Calculated properties

| formula | space group | case | method | remark | result |
|---|---|---|---|---|---|
| tetragonal Au2GaSb | I-42d, no. 122 | (1 1 0) slab, 6.4 Å film | LDA | - | density of states within about 0.2 eV of the Fermi energy 0.354 states/eV per atom |
| Y4PdNi | C2/c | (001) surface, 7.7 Å film | GAM | - | density of states within about 0.2 eV of the Fermi energy 1.332 states/eV per atom |
| TiTaWAl | - | thin (110)-oriented layer, about 12 Å thick, with Ga for the outermost Al | WC | - | density of states within about 0.2 eV of the Fermi energy 0.760 states/eV per atom |
| trigonal PdNiAuIn2 | P3m1, no. 156 | (11-20) slab, 6.5 Å film | r2SCAN+rVV10 | - | density of states within about 0.2 eV of the Fermi energy 0.499 states/eV per atom |
| Ag8Al | I4/mmm | (100) surface, 4.3 Å film | r²SCAN | doubtful | density of states within about 0.2 eV of the Fermi energy 0.220 states/eV per atom |
| tetragonal RuCo2Al3 | P4/mmm, no. 123 | (1 1 0) slab, 8.2 Å film | HSE06 | doubtful: the cells may be in different spin or electronic states, so their differences needn't come from the stated change | density of states within about 0.2 eV of the Fermi energy 0.347 states/eV per atom |
| monoclinic Ca2Cu2Ga | C2/c, no. 15 | (0 1 0) slab, 11.1 Å film | PBEsol | - | density of states within about 0.2 eV of the Fermi energy 0.635 states/eV per atom |
| Y2Fe3Al | P63/mmc | (10-10) surface, 4.5 Å film | HSE06 | - | density of states within about 0.2 eV of the Fermi energy 0.322 states/eV per atom; spin polarization near the Fermi level 52.89 %; largest atomic spin magnetic moment 2.989 μ_B |
| RhCo3 | P63/mmc | - | r²SCAN | - | density of states within about 0.2 eV of the Fermi energy 0.754 states/eV per atom; spin polarization near the Fermi level -61.04 %; isotropic shear modulus μ (Hill approximation) 87.61 GPa; polycrystalline Young's modulus (Hill) 233.3 GPa; elastic tensor component C11 343.1 GPa; elastic tensor component C12 195.7 GPa |
| tetragonal Co5Pd | P4/mmm, no. 123 | (1 1 0) slab, 7.2 Å film | WC | - | density of states within about 0.2 eV of the Fermi energy 1.230 states/eV per atom; spin polarization near the Fermi level -76.41 %; largest atomic spin magnetic moment 1.905 μ_B |
| tetragonal Nb2Ru3Al | P4/mmm, no. 123 | (1 1 0) slab, 8.8 Å film | WC | doubtful | density of states within about 0.2 eV of the Fermi energy 0.529 states/eV per atom |
| tetragonal YRu2Ge2 | I4/mmm, no. 139 | (1 0 0) slab, 8.4 Å film | PBEsol | - | density of states within about 0.2 eV of the Fermi energy 0.899 states/eV per atom |
| tetragonal YNi4As2 | P4_2/mnm, no. 136 | (0 0 1) slab, 9.3 Å film | PBEsol | - | density of states within about 0.2 eV of the Fermi energy 0.837 states/eV per atom |
| rhombohedral Ti4Mo3 | R-3m, no. 166 | (10-11) slab, 11.3 Å film | r²SCAN | - | density of states within about 0.2 eV of the Fermi energy 1.391 states/eV per atom |
| rhombohedral Pt2CuZn | R-3m, no. 166 | (11-20) slab, 5.5 Å film | PBEsol | - | density of states within about 0.2 eV of the Fermi energy 0.638 states/eV per atom |
| cubic SrMgLaIn | F-43m, no. 216 | (1 1 0) slab, 5.6 Å film | r²SCAN | - | density of states within about 0.2 eV of the Fermi energy 0.920 states/eV per atom |